a mean-field microkinetic model on rev-vdW-DF2 (worse than guessing on published processes) run on iridium thermal ALD on the Ir(211) surface by alternating Ir(CH2CHCH2)3 and NH3 pulses, doses: 10 Pa for 2 s then 100 Pa for 10 s, with 5 s purges (remark: this model missed its lab check; every site acts as a step edge in the model; the precursor already loosens a ligand as it lands; the model has no sink for the precursor's carbon, so any that stays limits growth; no sign that the precursor is stable; rests on which adsorbates are assumed to crowd each other; the precursor may go on decomposing, so the real window may end far lower; the film may be impure; by-products leave only because the model's crowding weakens their binding; near this end, growth that counts as self-limited may still rise with the dose) finished: upper edge of the ALD window within the scanned range of 50 to 400 °C = 300 °C